According to r2SCAN+rVV10, chromatite (calcium chromate) has a theoretical Eg of 2.57 eV. At the r2SCAN+rVV10 level, Cs2As6Te [P1] shows an E_form of -0.35 eV/atom. According to optB86b-vdW, laughing gas [Pnma] has a net magnetization of 0.00 μ_B/atom. At the HSE06+MBD-FI (on r2SCAN+U+rVV10's structures) level, Mn3(SeO3)4 [P-1] (scheme: MBD-FI, parts: layers) shows a HSE06+MBD-FI exfoliation energy of 15.5 meV/Å². According to r²SCAN, LiReO4 [I41cd] has an E_form of -2.00 eV/atom. Experimentally, LiReO4 (phase not stated) has a formation enthalpy of -1060.4 kJ/mol (298.15 K). At the r2SCANh level, BiTa3O9 [P21/m] shows a theoretical Eg of 4.16 eV. At the r2SCAN, against HSE06's band edges level, Sb substituting for Te (Sb_Te) in beta-tellurium trioxide shows a dopant acceptor level above the VBM of 1.01 eV and a distance of the deepest charge transition level from the closer band edge of 1.01 eV. At the r²SCAN level, Ta5CN4 [R-3m] shows a bulk modulus K of 352 GPa. At the HSE level, Rb2GdLuO4 [P2/m] shows a theoretical minimum vertical gap between the valence and conduction bands of 4.94 eV, a theoretical band gap with SOC of 4.80 eV, a density of 6.89 g cm⁻³ and a formation energy with respect to competing phases of 6 meV per atom. At the r2SCAN+rVV10 level, Na2Ba4O5 [R-3m] shows a bulk modulus K of 72 GPa. At the the study of adsorption in HSE06+D4 (starting from r2SCAN's structures) level, the (010) surface of CsNb3O8 [Cmcm] shows an energy of adsorption of OH from the D4-corrected HSE06 hybrid functional of 2.43 eV. At the r²SCAN level, Sm3ReO8 [P21/c] (remark: 4f moments left out) shows a net magnetization of 0.00 μ_B/atom. At the r2SCAN+rVV10 level, Ca3Zn3Te2O12 garnet shows a net magnetization of 0.00 μ_B/atom. At the r²SCAN level, Ba2Y2Sc6In4O3 [I4/mmm] shows a density of 5.28 g cm⁻³, a formation energy with respect to competing phases of 51 meV per atom, an E_coh of 4.66 eV/atom and a DOS(EF) of 0.31 per eV per atom. According to r²SCAN, NiPt3Al6 [P3m1] has a shear modulus G of 86 GPa and a Young's modulus of 219 GPa. At the HSE level, Ca16Si3Sb2Te7 [Pm] shows a theoretical minimum vertical gap between the valence and conduction bands of 0.97 eV and a theoretical band gap with SOC of 0.97 eV.